First-principles data

r²SCAN on r²SCAN+rVV10 geometries predicts that an Al atom (bonded to 3 N, and to Co of the surface) of intact adsorbed Al(NMe2)3 on uncovered (111) face of CoSi2 with a terminal silicon–cobalt–silicon trilayer (coverage 0.91 × 10¹⁴ cm⁻²) has an Al Bader charge (ground state) of 2.27 e, a Bader charge on Al in the core-hole state, including the charge of the hole of 1.84 e and a screening electrons gained by the adsorbate with the core hole (Bader count, which overstates charge transfer) of 1.21.
PBEsol on HSE06 geometries gives the N_{O}-N_{O} complex in HfO2 (hafnium oxide) [Pca21] (charge -1, spin 1/2, on the O site with 3 Hf at a mean 2.10 Å and the O site with 4 Hf at a mean 2.18 Å, about C1 symmetry, nucleus: N with 4 Hf at 2.08 to 2.17 Å, part of the defect, 2.77 Å from the atom with the most spin) (remark: this charge is never the stable one; the electron may be partly the host's own) an a_iso(¹⁴N) of 7.53 MHz, a ¹⁴N anisotropic hyperfine constant b (A∥ = a + 2b) of 4.57 MHz, a CQ(¹⁴N) of 1.35 MHz and a net unpaired spin inside the atomic Voronoi polyhedron of 0.093 electrons.
B3LYP-D4/C-PCM gives the third transition state in the aqueous cleavage of the Sn-N bond of Sn(OH)3-NHSn(OH)3 (a cluster model of the oxidised surface of a nitride of Sn) by HF2⁻ (3 further explicit waters, etchant at 1 mol/L, a path on which the metal first binds the new group; at this point: Sn-N breaks) a Sn–N(leaving group) distance of 3.139 Å and a magnitude of the imaginary frequency ν‡ of 124 1/cm.
HSE06 predicts that an interface-adjacent O interstitial in the SiO2/GaN(1-100) heterostructure (0.6 Å into the amorphous SiO2 from interface 1, bonded to 2 Si at charge 0, Fermi level at the VBM of GaN, against O2 molecules) (remark: one site in one model; the defect moves or rebonds away from this site; not checked against measurements) has a formation energy, charge state 0 of -1.37 eV.
HSE06 ΔSCF on r²SCAN geometries gives the metal atom (of those within 4 Å) whose 1s level changes most at an O vacancy (charge +2) in amorphous In-Ga-Zn oxide (In:Ga:Zn = 1:2:1) (remark: not checked against measurements; a learned potential made the glass; without the cell's charged background, about 0.2 eV higher per unit of positive charge; some sites aren't minima in HSE06; some sites include a lasting rearrangement of the glass) an average Ga 2p binding energy shift for 16 sites occupied by Ga, with respect to the Ga average in the defect-free film of 0.63 eV, a Ga 2p CLS (min. of 16 Ga sites, site BE minus average Ga BE in the defect-free film) of 0.07 eV, a shift in Ga 2p core-electron binding energy (ΔCEBE) from the Ga average of the film without defects, maximum of 16 gallium sites of 1.26 eV, an average Ga 2p binding energy shift of the 12 Ga atoms coordinated by 4 O, with respect to the Ga average in the defect-free film of 0.61 eV, an average Ga 2p binding energy shift of the 3 Ga atoms coordinated by 5 O, with respect to the Ga average in the defect-free film of 0.48 eV and an average In 3d binding energy shift for 6 sites occupied by In, with respect to the In average in the defect-free film of 0.43 eV.
B2GP-PLYP-D3(BJ)//ωB97X-D3(BJ) gives the gas-phase dissociative ionization e⁻ + Ni(Me-amd)2 → Ni(Me-amd)⁺ + Me-amd + 2 e⁻ (Me-amd: N,N'-dimethylacetamidinato) (remark: not checked against measurements) a thermochemical threshold at 0 K of 9.87 eV.
LAK on r²SCAN geometries gives an O atom (bonded to 3 Ga; to 2 Ga and 1 Zn without the defect; 2.50 Å from the defect) at interstitial H (charge -1; as H on metal; nearest metals Zn at 1.7 Å, Ga at 1.7 Å, Ga at 2.6 Å, Ga at 2.6 Å and Ga at 3.3 Å) in amorphous gallium zinc oxide with an atomic Ga:Zn ratio of 5:1 (remark: such values missed their lab check; a learned potential made the glass; usually not the lowest form at this charge; the sign means little, as η is near 1) a C_Q (e²qQ/h) of ¹⁷O of -3.34 MHz.
ωB97M-V//PBE0-D3(BJ) predicts that the gas-phase reaction W(SiMe3)Cl5 → WCl5 + SiMe3 (remark: not checked against measurements; spin-orbit coupling is treated only roughly) has a ΔG_rxn at 700 K and 1 bar of 16 kJ mol⁻¹.